thermal ALD of TiAl on Al-terminated γ-TiAl(110) from TiCl4, then AlH3(N(CH3)3), doses: 10 Pa for 2 s then 100 Pa for 10 s, with 5 s purges by a mean-field microkinetic model on RPBE//rev-vdW-DF2 (worse than guessing on published processes) (remark: this model missed its lab check; some by-products' volatility is assumed; saturation is unsure, as dense layers rebuild the surface; no growth of TiAl, with solid TiH2 favoured; that may be false, as this functional puts deposition too far uphill) → net growth per cycle of aluminum at a deposition temperature of 100 °C -0.075 atoms/nm², net growth per cycle of titanium at a deposition temperature of 100 °C -0.075 atoms/nm²
thermal AB-cycle ALD of RuAl (A = RuF5, B = Al(C2H5)3) on Al-terminated RuAl(100), doses: 10 Pa for 2 s then 100 Pa for 10 s, with 5 s purges by a mean-field microkinetic model on rev-vdW-DF2 (worse than guessing on published processes) (remark: this model missed its lab check; saturation is unsure, as dense layers rebuild the surface; no growth of RuAl, with solid AlF3 favoured; that may be false, as this functional puts deposition too far uphill) → net growth per cycle of aluminum at a deposition temperature of 100 °C 0.00 atoms/nm², net growth per cycle of ruthenium at a deposition temperature of 100 °C 0.00 atoms/nm²
Al3Sc thermal ALD on Al/Sc-terminated Al3Sc(111) using ScI3 followed by Al(CH3CH(CH2)CH3)3, doses: 10 Pa for 2 s then 100 Pa for 10 s, with 5 s purges by a mean-field microkinetic model on rev-vdW-DF2 (worse than guessing on published processes) (remark: this model missed its lab check; no growth of Al3Sc; that may be false, as this functional puts deposition too far uphill; not yet steady; growth may be false, as a reactant would probably just condense) → net growth per cycle of aluminum at a deposition temperature of 100 °C 0.00 atoms/nm², net growth per cycle of scandium at a deposition temperature of 100 °C 0.00 atoms/nm²
thermal ALD, film: Al3Ti, starting surface: Al3Ti(110), Al-terminated, pulse sequence: Ti(CH3)Cl3, AlCl3, H2, doses: 10 Pa for 2 s then 100 Pa for 10 s then 100 Pa for 10 s, with 5 s purges by a mean-field microkinetic model on optB88-vdW//rev-vdW-DF2 (worse than guessing on published processes) (remark: this model missed its lab check; the model has no sink for the precursor's carbon, so any that stays limits growth; saturation is unsure, as dense layers rebuild the surface; etching, with solid TiC favoured; that may be false, as this functional puts deposition too far uphill; the amount may depend on the film's assumed reach) → net growth per cycle of aluminum at a deposition temperature of 400 °C -10 atoms/nm², net growth per cycle of titanium at a deposition temperature of 400 °C -3.5 atoms/nm²
thermal ALD, film: Al3Ta, starting surface: Al3Ta(110), Al-terminated, pulse sequence: TaCl5, AlI3, H2, doses: 10 Pa for 2 s then 100 Pa for 10 s then 100 Pa for 10 s, with 5 s purges by a mean-field microkinetic model on optB88-vdW//rev-vdW-DF2 (worse than guessing on published processes) (remark: this model missed its lab check; saturation is unsure, as dense layers rebuild the surface; self-limited growth, off the film's composition, with solid Ta3I7 favoured) → net growth per cycle of aluminum at a deposition temperature of 200 °C 0.00 atoms/nm², net growth per cycle of tantalum at a deposition temperature of 200 °C 0.17 atoms/nm²
thermal ALD of CoAl on Al/Co-terminated CoAl(110) from Co(EtCp)2, then Al(CH3)3, then H2, doses: 10 Pa for 2 s then 100 Pa for 10 s then 100 Pa for 10 s, with 5 s purges by a mean-field microkinetic model on optB88-vdW//rev-vdW-DF2 (worse than guessing on published processes) (remark: this model missed its lab check; the model has no sink for the precursor's carbon, so any that stays limits growth; no growth of CoAl, with solid C favoured; that may be false, as this functional puts deposition too far uphill) → net growth per cycle of aluminum at a deposition temperature of 200 °C 0.00 atoms/nm², net growth per cycle of cobalt at a deposition temperature of 200 °C 0.00 atoms/nm², net growth per cycle of aluminum at a deposition temperature of 300 °C 0.00 atoms/nm², net growth per cycle of cobalt at a deposition temperature of 300 °C 0.00 atoms/nm²
thermal ALD of RhAl on Al/Rh-terminated RhAl(110) from Rh(Me-amd)(CO)2, then Al(CH3)3, doses: 10 Pa for 2 s then 100 Pa for 10 s, with 5 s purges, Me-amd: N,N'-dimethylacetamidinate by a mean-field microkinetic model on rev-vdW-DF2 (worse than guessing on published processes) (remark: this model missed its lab check; growth from the precursor alone may be false; the precursor already loosens a ligand as it lands; the model has no sink for the precursor's carbon, so any that stays limits growth; by-products leave only because the model's crowding weakens their binding; unlimited, CVD-like growth from an endless supply of gas, off the film's composition, with solid C favoured) → net growth per cycle of aluminum at a deposition temperature of 100 °C 0.00 atoms/nm², net growth per cycle of rhodium at a deposition temperature of 100 °C 1.5 atoms/nm², net growth per cycle of aluminum at a deposition temperature of 200 °C 0.16 atoms/nm², net growth per cycle of rhodium at a deposition temperature of 200 °C 560 atoms/nm², net growth per cycle of aluminum at a deposition temperature of 300 °C 30 atoms/nm², net growth per cycle of rhodium at a deposition temperature of 300 °C 20000 atoms/nm²
thermal ALD of CuAl2 on Al-terminated θ-CuAl2(001) from Cu(P(CH3)3)Cp, then Al(CH3)2Cl, then H2, doses: 10 Pa for 2 s then 100 Pa for 10 s then 100 Pa for 10 s, with 5 s purges by a mean-field microkinetic model on rev-vdW-DF2 (worse than guessing on published processes) (remark: this model missed its lab check; the precursor already loosens a ligand as it lands; the model has no sink for the precursor's carbon, so any that stays limits growth; saturation is unsure, as dense layers rebuild the surface; no growth of CuAl2, with solid C favoured; that may be false, as this functional puts deposition too far uphill; not yet steady) → net growth per cycle of aluminum at a deposition temperature of 100 °C 0.00 atoms/nm², net growth per cycle of copper at a deposition temperature of 100 °C 0.011 atoms/nm², net growth per cycle of aluminum at a deposition temperature of 200 °C 0.00 atoms/nm², net growth per cycle of copper at a deposition temperature of 200 °C 0.00 atoms/nm²
two-step thermal ALD of IrAl by exposure of Al/Ir-terminated IrAl(110) to the [Ir(acac)3] precursor and then the AlH(CH3)2 co-reactant, doses: 10 Pa for 2 s then 100 Pa for 10 s, with 5 s purges, acac: acetylacetonate by a mean-field microkinetic model on r2SCAN+rVV10//rev-vdW-DF2 (worse than guessing on published processes) (remark: this model missed its lab check; the model has no sink for the precursor's carbon, so any that stays limits growth; no growth of IrAl, with solid C favoured; that may be false, as this functional puts deposition too far uphill; not yet steady) → net growth per cycle of aluminum at a deposition temperature of 300 °C 0.00 atoms/nm², net growth per cycle of iridium at a deposition temperature of 300 °C 0.00 atoms/nm²